First-principles data

Within SCAN0, ScTlSnBr6 (space group #149) (ε_[1-100] = -1.5%, uniaxial) is found to have a calculated direct band gap of 4.580 eV.